- TlCaCrCl6 (space group P-31c): r2SCAN+U+rVV10 calculated band-gap energy 2.26 eV
- C16H15ClN4O2 (space group P-1): HSE06 hybrid DFT calculated band-gap energy 2.75 eV
- GaIn₁₄Sn (space group No. 123): r2SCAN meta-GGA calculated band-gap energy 0.00 eV
- F₆K₃NO₃Si (space group No. 194): r2SCAN meta-GGA calculated band-gap energy 4.07 eV
- As₂Ba₅OSe (space group No. 36): HSE06 hybrid DFT calculated band-gap energy 1.14 eV
- O₃PbZr (space group No. 38): GW (G0W0@r2SCAN) calculated band-gap energy 3.99 eV
- Na2ZnPo2 (space group Ibam): HSE06 hybrid DFT calculated band-gap energy 1.58 eV
- GePtSe₄ (space group No. 12): HSE06 hybrid DFT calculated band-gap energy 0.99 eV
- BaO₂Rh (space group No. 63): HSE06 hybrid DFT calculated band-gap energy 0.00 eV
- AgLaSi (space group No. 71): r2SCAN meta-GGA calculated band-gap energy 0.00 eV
- Y4Se3S (space group Pm-3m): HSE06 hybrid DFT calculated band-gap energy 0.00 eV
- Fe₄H₃O₁₅P₃ (space group No. 15): r2SCAN+U calculated band-gap energy 2.61 eV
- AgBaO₂ (space group No. 63): HSE06 hybrid DFT calculated band-gap energy 0.00 eV
- B₁₂EuH₁₂ (space group No. 159): r2SCAN meta-GGA calculated band-gap energy 2.48 eV
- Cd₂Li₂O₃ (space group No. 12): r2SCAN meta-GGA calculated band-gap energy 0.85 eV
- RbS₈Sn₄ (space group No. 12): r2SCAN+rVV10 calculated band-gap energy 0.00 eV